Computed values

Within DFT-PBEsol, HfGeTe4 (110) (Cmc21) (t_film = 3.8 Å) is found to have an electron affinity (EA) of 3.89 eV.